Simulation summary

Li6AsSb (P-6m2)
functional: r2SCAN
formation enthalpy: -0.76 eV per atom